First-principles data

1. TlDyS<sub>2</sub> in R-3m, #166: r2SCAN+SOC intrinsic conductivity normalised by the relaxation time τ at 900 K 0.00031 ×10¹⁸ per Ω m s
2. Sn<sub>2</sub>Sb<sub>2</sub>Te<sub>4</sub>S in P-3m1, #164: HSE06+SOC intrinsic electrical conductivity in the a direction divided by the relaxation time at 300 K 0.053 ×10¹⁸ per Ω m s, intrinsic electrical conductivity in the a direction divided by the relaxation time at 600 K 0.51 ×10¹⁸ per Ω m s, intrinsic electrical conductivity in the a direction divided by the relaxation time at 900 K 1.8 ×10¹⁸ per Ω m s, σ<sub>c</sub>/τ (undoped, 300 K) 0.014 ×10¹⁸ per Ω m s, σ<sub>c</sub>/τ (undoped, 600 K) 0.14 ×10¹⁸ per Ω m s, σ<sub>c</sub>/τ (undoped, 900 K) 0.73 ×10¹⁸ per Ω m s
3. CuPtAsS<sub>2</sub> in Cmc2<sub>1</sub>, #36: HSE06+SOC intrinsic electrical conductivity in the a direction divided by the relaxation time at 300 K 0.00052 ×10¹⁸ per Ω m s, intrinsic electrical conductivity in the a direction divided by the relaxation time at 600 K 0.096 ×10¹⁸ per Ω m s, intrinsic electrical conductivity in the a direction divided by the relaxation time at 900 K 0.75 ×10¹⁸ per Ω m s, σ<sub>b</sub>/τ (undoped, 300 K) 0.00027 ×10¹⁸ per Ω m s, σ<sub>b</sub>/τ (undoped, 600 K) 0.049 ×10¹⁸ per Ω m s, σ<sub>b</sub>/τ (undoped, 900 K) 0.37 ×10¹⁸ per Ω m s
4. Ag2HgGeS4 in Pc: HSE06+SOC intrinsic conductivity normalised by the relaxation time τ at 900 K 0.00043 ×10¹⁸ per Ω m s